DFT results

WC gives Ca3Ag2AuPSb2 (space group Pm) (remark: doubtful: it includes the strain energy of another functional's geometry) a mixing energy relative to Ca3Ag3PSb2 and Ca3Au3PSb2 in the P-6 structure of -1.221 meV/atom.